Computed values

1. bare Pt(111) slab, MoO2Cl2 adsorbed on a full inhibitor layer of 3-hexyne (bound by hexyne → C6H9* + ½ H2; 3.0 per nm²), less one molecule per cell,, 1.67 nm² surface unit cell: r2SCAN+rVV10 nearest-neighbour distance from the molecule's O to surface Pt 2.17 Å, nearest-neighbour distance from the molecule's Cl to surface Pt 2.40 Å, nearest-neighbour distance from the molecule's Mo to surface Pt 2.56 Å, precursor Mo height relative to the top of the undisturbed layer (highest heavy atom) -1.6 Å, net Bader charge on the adsorbed molecule -0.48 e